DFT results

We ran r²SCAN on Ni3Sn4 (C2/m, #12) (remark: not checked against measurements) and found that its squared Drude plasma energy (xx, along a) is 17.4 eV², its squared Drude plasma energy (yy, along b) is 33.5 eV² and its squared Drude plasma energy (zz) is 21.0 eV².